Simulation summary

At the HSE06 level, Fe<sub>2</sub>RuB<sub>3</sub> (R32) shows a bulk modulus of 329 GPa. At the PBEsol level, Zr<sub>Hf</sub>[0] in HfZr<sub>2</sub>Zn<sub>3</sub> (P4/mmm) (24-atom supercell, referenced to the pure elements) shows a formation energy of -0.16 eV. Measurements on CdSe (wurtzite, P63mc) find an electron affinity of 4.95 eV (300 K). According to PBEsol, the hexagonal CdSe (10-10) surface (14.9 Å thick film) has an electron affinity of 4.68 eV. According to r²SCAN, Rb2K2Cd2SnSi (Amm2) has a transverse speed of sound in a polycrystal of 1.509 km/s and an elastic Debye temperature of 149.7 K. At the HSE06+D3(BJ) level, Bi substituting for Nb (next to 3 S and 3 Se) in Nb2Sn2S7Se (P3m1) (1 in 6) shows a substitution energy of 2.99 eV. At the r2SCAN+rVV10 level, Co<sub>Y</sub>[0] in YCoF<sub>5</sub> (C2/c) (cell size N<sub>atoms</sub> = 28) shows a calculated widest gap near the Fermi level of 1.337 eV and a calculated gap between filled and empty levels of 0.000 eV. According to HSE06, Ta<sub>2</sub>W<sub>2</sub>Ru (I4/mmm) has a density of states within about 0.4 eV of the Fermi level of 0.506 states/eV per atom. According to r²SCAN, the MgMnAu<sub>2</sub> (110) surface (Fm-3m) (4.5 Å thick film) has a work function of 4.03 eV. According to SCAN+rVV10, a neutral S vacancy (next to 1 Mo and 2 W) in WMo3S2Se6 (Pm) (24-atom cell, from the pure elements) (remark: doubtful: it includes the strain energy of another functional's geometry) has a formation energy of 3.76 eV. At the r²SCAN level, V<sub>O</sub>[0] (site 2 of 2) in Hf<sub>4</sub>O (R-3) (cell size N<sub>atoms</sub> = 30) shows a mean outward shift of the defect site's first shell of neighbours of -0.010 Å and a largest shift of a host atom of 0.049 Å. According to PBEsol, the Fe<sub>3</sub>CoNi (11-20) surface (R3m) (4.9 Å thick film) (remark: not the ground state) has a surface energy of 2.69 J/m2. According to HSE06, Pt<sub>Lu</sub> in fergusonite LuNbO<sub>4</sub> (1 in every 4 substituted) has a lattice constant a of 6.908 Å, a lattice constant b of 10.97 Å, a lattice constant c of 4.983 Å, a mean distance from the doped site to its 8 nearest neighbours of 2.385 Å and a change in volume per atom of -0.207 %. At the r²SCAN level, Ru<sub>Pd</sub> (next to 6 Ge, 2 Ni and 2 Pt) in PtPd<sub>2</sub>Ni<sub>5</sub>Ge<sub>8</sub> (Pm) (1 in every 4 substituted) shows a density of states within about 0.4 eV of the Fermi level of 0.299 states/eV per atom. According to r²SCAN, the (001) surface of Ti3Ge (Cmcm) (9.1 Å film) has a work function of 4.21 eV. According to r²SCAN, V<sub>Ge</sub>[0] in Ni<sub>3</sub>GeSi<sub>2</sub> (P2<sub>1</sub>/m) (24-atom supercell, referenced to the pure elements) has a formation energy of 0.87 eV. According to PBEsol, Ag<sub>3</sub>SiTe<sub>4</sub> (I-42m) has a volume of 29.4 Å³/atom. At the r²SCAN level, As<sub>S</sub> (site 1 of 3) in MgZn<sub>5</sub>S<sub>3</sub>Se<sub>3</sub> (Pm) (1 in every 6 substituted) shows a calculated widest gap near the Fermi level of 1.630 eV and a calculated gap between filled and empty levels of 0.000 eV. According to rev-vdW-DF2, Hf<sub>2</sub>TiSe<sub>4</sub>Te<sub>2</sub> (C2/m) has a density of states within about 0.2 eV of the Fermi level of 0.262 states/eV per atom. At the rVV10 level, a sheet of ZrTi2Sn2S10 (C2/m) (2 layers) shows an electron affinity of 6.07 eV. According to HSE06, the ZrRuRhGa (110) surface (F-43m) (4.4 Å thick film) has a density of states within about 0.2 eV of the Fermi level of 0.412 states/eV per atom. According to r²SCAN, a neutral Ta vacancy in Mg2FeTaO6 (R3) (40-atom cell) (remark: not the ground state) has a net spin moment of the cell of 15 μB and a largest spin moment on one atom of 4.001 μB. According to r²SCAN, V<sub>Ga</sub>[0] in SrCa<sub>2</sub>Ga<sub>2</sub> (P4/mbm) (30-atom supercell, referenced to the pure elements) has a formation energy of 1.18 eV. At the SOGGA11 level, Al<sub>2</sub>SnI<sub>2</sub>Br<sub>4</sub> (P1) (remark: doubtful: it includes the strain energy of another functional's geometry) shows a formation energy of -0.75 eV/atom. According to PBEsol, CuTa<sub>2</sub>O<sub>6</sub> (P-1) (remark: doubtful) has a net magnetic moment of 0.11 μB/atom. At the PBEsol level, Re substituting for W in WRh3 (P63/mmc) (25% Re) shows a density of states within about 0.4 eV of the Fermi level of 0.763 states/eV per atom. According to HSE06, a (100) film of Zr2PdNi2 (about 10 Å thick (on the ordered crystal's own axes), with Cu for the outermost Ni) has a work function of 3.55 eV. At the r2SCAN+D3(BJ) level, Br<sub>Se</sub> (6-fold site) in Sb<sub>2</sub>SeTe<sub>2</sub> (P-1) (1 in every 6 substituted) shows a calculated gap between filled and empty levels of 0.000 eV. At the AM05 level, Sc<sub>Sr</sub> in perovskite SrHfS<sub>3</sub> (Pnma) (1 in every 8 substituted) (remark: doubtful: it includes the strain energy of another functional's geometry) shows a substitution energy of 1.32 eV. According to r²SCAN, Ta<sub>2</sub>AuAl (P4mm) has a volume of 17.0 Å³/atom. According to HSEsol, ZrCuAl (P-62m) has a calculated band gap of 0.00 eV. At the PBEsol level, Ca<sub>3</sub>MgS<sub>3</sub>O (Amm2) shows a static dielectric constant of 10.6. According to HSE06, a (001) film of SrCa4Au2 (about 8 Å thick (on the ordered crystal's own axes), with Y for the outermost Ca) (remark: doubtful: this k-mesh is coarse for a metal) has a work function of 2.61 eV.